Simulation summary

HCOOH* dissociation to CHOH* and O* on Rh(211) with 1.7 preadsorbed methylcyclopentadienyl groups per nm², periodic surface cell of 1.78 square nanometres / r2SCAN+rVV10//rev-vdW-DF2 (remark: the same calculation in rev-vdW-DF2 missed its lab check on clean surfaces' barriers; the layer has a lower arrangement that the search missed; the slab's lower magnetic state isn't used; the clean surface's cell may differ in width) / transition-state energy relative to that on the clean surface, both referenced to the gas phase: -0.07 eV
dissociation of adsorbed HCOOH into adsorbed HCOO and H on C6H6-precovered Mo(321) (1.2 C6H6 per nm²), periodic surface cell of 1.67 square nanometres / rev-vdW-DF2 (remark: this method missed its lab check on clean surfaces' barriers; the clean surface's cell may differ in width) / transition-state energy relative to that on the clean surface, both referenced to the gas phase: -0.18 eV
elementary step CH3OH* → CH2OH* + H* on the Ru(10-15) surface precovered by 2.4 Me-amd nm⁻², 1.69 nm² cell, Me-amd: N,N'-dimethylacetamidinate / rev-vdW-DF2 (remark: this method missed its lab check on clean surfaces' barriers; the clean surface's cell may differ in width) / transition-state energy relative to that on the clean surface, both referenced to the gas phase: 0.53 eV
reaction Ni(CH2CHCH2)(Cp)* → Ni(CH2CHCH)(Cp)* + H* on Si-terminated NiSi2(111) precovered with 5.2 CH3 per nm², periodic surface cell of 1.15 square nanometres / optB88-vdW//rev-vdW-DF2 (remark: the same calculation in rev-vdW-DF2 missed its lab check on clean surfaces' barriers; it binds differently on the clean surface) / transition-state energy relative to that on the clean surface, both referenced to the gas phase: 0.82 eV
reaction AlH3(N(CH3)3)* → AlH3* + N(CH3)3* on Al-terminated θ-CuAl2(001) precovered with 3.3 (Cp) per nm², periodic surface cell of 1.83 square nanometres / r2SCAN+rVV10//rev-vdW-DF2 (remark: the same calculation in rev-vdW-DF2 missed its lab check on clean surfaces' barriers; the barrier may be far too high, as the path may not begin at the reactant's lowest pose; the saddle has no imaginary mode on a rigid slab; the surface itself rearranges; the layer rearranges into a higher form than its reference, and a lower one may exist; the search may have missed a lower arrangement of the layer; the clean surface's cell may differ in width) / transition-state energy relative to that on the clean surface, both referenced to the gas phase: 0.74 eV
splitting of surface-bound SiH2I2 into adsorbed SiHI2 and one hydrogen adatom on the silicon-terminated (111) face of CoSi2 precovered with 9.0 chlorine atoms per square nanometer, periodic surface cell of 1.12 square nanometres / optB88-vdW//rev-vdW-DF2 (remark: the same calculation in rev-vdW-DF2 missed its lab check on clean surfaces' barriers; the surface itself rearranges; the layer rearranges into a higher form than its reference, and a lower one may exist; may include a further rebuilding of the surface; the clean surface's value is doubtful) / transition-state energy relative to that on the clean surface, both referenced to the gas phase: 1.74 eV
Al(CH3)2Cl* → Al(CH3)2* + Cl*, Al/Ni-terminated NiAl(110), 1.2 iPr-dad nm⁻² precoverage, 1.64 nm² cell, iPr-dad: 1,4-diisopropyl-1,4-diazabutadiene / rev-vdW-DF2 (remark: this method missed its lab check on clean surfaces' barriers; the saddle has no imaginary mode on a rigid slab; the clean surface's cell may differ in width) / transition-state energy relative to that on the clean surface, both referenced to the gas phase: -0.26 eV
reaction Ir(hfac)(CO)2* → Ir(CO)2* + hfac* on Ir(111) precovered with 1.2 hfac per nm², 1.61 nm² cell, hfac: hexafluoroacetylacetonate / rev-vdW-DF2 (remark: this method missed its lab check on clean surfaces' barriers; the barrier may be too high, as the path starts above the reactants' lowest state; DFT didn't follow the whole path; the clean surface's value is doubtful; it binds differently on the clean surface) / transition-state energy relative to that on the clean surface, both referenced to the gas phase: 0.51 eV
splitting of surface-bound SiH3N(CH3)2 into adsorbed SiH2N(CH3)2 and one hydrogen adatom on the silicon-terminated (110) face of Mo3Si precovered with 7.4 bromine atoms per square nanometer, periodic surface cell of 1.35 square nanometres / rev-vdW-DF2 (remark: this method missed its lab check on clean surfaces' barriers; getting through the layer probably has a higher barrier; it binds differently on the clean surface) / transition-state energy relative to that on the clean surface, both referenced to the gas phase: 2.57 eV
splitting of surface-bound Ta(CH3)3Cl2 into adsorbed Ta(CH3)3Cl and one chlorine adatom on the aluminum-terminated (110) face of Al3Ta precovered with 17.2 hydrogen atoms per square nanometer, periodic surface cell of 1.4 square nanometres / optB88-vdW//rev-vdW-DF2 (remark: the same calculation in rev-vdW-DF2 missed its lab check on clean surfaces' barriers; the barrier may be too high, as the path starts above the reactants' lowest state; the surface itself rearranges; the layer rearranges into a higher form than its reference, and a lower one may exist; the search may have missed a lower arrangement of the layer; may include a further rebuilding of the surface; it binds differently on the clean surface) / transition-state energy relative to that on the clean surface, both referenced to the gas phase: 0.46 eV
reaction SiH4(a) + F(a) → SiH3(a) + HF(a) on Si-terminated (112) tetragonal WSi2 precovered to 16.9 F per nm², periodic surface cell of 1.24 square nanometres / optB88-vdW//rev-vdW-DF2 (remark: the same calculation in rev-vdW-DF2 missed its lab check on clean surfaces' barriers; the layer has a lower arrangement that the search missed; the surface itself rearranges; the layer rearranges into a higher form than its reference, and a lower one may exist; may include a further rebuilding of the surface) / transition-state energy relative to that on the clean surface, both referenced to the gas phase: 1.53 eV
the reaction NH3* → NH2* + H* on Si-terminated TaSi2(10-12) precovered with 7.9 N per nm², 1.53 nm² cell / r2SCAN+rVV10//rev-vdW-DF2 (remark: the same calculation in rev-vdW-DF2 missed its lab check on clean surfaces' barriers; the barrier may be too high, as the path starts above the reactants' lowest state; the surface itself rearranges; the layer rearranges into a higher form than its reference, and a lower one may exist; the search may have missed a lower arrangement of the layer; may include a further rebuilding of the surface) / transition-state energy relative to that on the clean surface, both referenced to the gas phase: -0.43 eV
the reaction Ni(CH2CHCH2)(Cp)* → Ni(CH2CHCH2)* + (Cp)* on Ni-terminated δ-Ni2Si(100) (axes b < a < c) precovered with 1.9 CH2CHCH2 per nm², 1.05 nm² cell / RPBE//rev-vdW-DF2 (remark: the layer rearranges into a higher form than its reference, and a lower one may exist; it binds differently on the clean surface) / transition-state energy relative to that on the clean surface, both referenced to the gas phase: 1.82 eV
reaction Ru(acac)2(CO)2* → Ru(acac)(CO)2* + acac* on Al-terminated RuAl(100) precovered with 1.9 acac per nm², 1.61 nm² cell, acac: acetylacetonate / rev-vdW-DF2 (remark: this method missed its lab check on clean surfaces' barriers; the barrier may be far too high, as the path may not begin at the reactant's lowest pose; the clean surface was searched harder than the layer; it binds differently on the clean surface) / transition-state energy relative to that on the clean surface, both referenced to the gas phase: 1.23 eV
the reaction Ni(CO)4* → Ni(CO)3* + CO* on Ni/Si-terminated NiSi(111) precovered with 4.3 I per nm², 1.16 nm² cell / rev-vdW-DF2 (remark: this method missed its lab check on clean surfaces' barriers; it binds differently on the clean surface; the clean surface's value is doubtful) / transition-state energy relative to that on the clean surface, both referenced to the gas phase: 1.06 eV
reaction SiH2I2* → SiH2I* + I* on Si-terminated IrSi(011) (axes b < a < c) precovered with 4.4 PF3 per nm², periodic surface cell of 1.57 square nanometres / rev-vdW-DF2 (remark: this method missed its lab check on clean surfaces' barriers; it binds differently on the clean surface; the clean surface's value is doubtful) / transition-state energy relative to that on the clean surface, both referenced to the gas phase: 1.41 eV
Si3H8* → SiH3SiHSiH3* + H* on the Si-terminated MnP-type RhSi(011) surface (b < a < c setting) with 12.6 Si nm⁻² preadsorbed, periodic surface cell of 1.58 square nanometres / RPBE//rev-vdW-DF2 (remark: the search may have missed a lower arrangement of the layer; the clean surface was searched harder than the layer; it binds differently on the clean surface) / transition-state energy relative to that on the clean surface, both referenced to the gas phase: -0.05 eV
reaction Sc(acac)3* → Sc(CH3C(O)CHC(CH2)O)(acac)2* + H* on Al/Sc-terminated Al3Sc(111) precovered with 1.5 acac per nm², 2.03 nm² cell, acac: acetylacetonate / r2SCAN+rVV10//rev-vdW-DF2 (remark: the same calculation in rev-vdW-DF2 missed its lab check on clean surfaces' barriers; the barrier may be too high, as the path starts above the reactants' lowest state; the layer rearranges into a higher form than its reference, and a lower one may exist; it binds differently on the clean surface) / transition-state energy relative to that on the clean surface, both referenced to the gas phase: 1.11 eV
reaction Ru(CO)4* → Ru(CO)3* + CO* on Ru/Si-terminated CsCl-type RuSi(110) precovered with 5.1 Cl per nm², periodic surface cell of 0.97 square nanometres / RPBE//rev-vdW-DF2 (remark: the barrier may be too high, as the path starts above the reactants' lowest state; the saddle has no imaginary mode on a rigid slab; the layer rearranges into a higher form than its reference, and a lower one may exist; the clean surface's value is doubtful) / transition-state energy relative to that on the clean surface, both referenced to the gas phase: 1.20 eV
Al(CH3)2Cl* → Al(CH3)Cl* + CH3* over IrAl(110) terminated by Al and Ir, F precoverage 9.8 nm⁻², periodic surface cell of 1.02 square nanometres / RPBE//rev-vdW-DF2 (remark: the layer has a lower arrangement that the search missed; the barrier may be too high, as the path starts above the reactants' lowest state; the saddle has no imaginary mode on a rigid slab; the surface itself rearranges; the layer rearranges into a higher form than its reference, and a lower one may exist; the search may have missed a lower arrangement of the layer; may include a further rebuilding of the surface; an earlier saddle may be higher; the clean surface's value is doubtful; further bonds break past the saddle) / transition-state energy relative to that on the clean surface, both referenced to the gas phase: 0.31 eV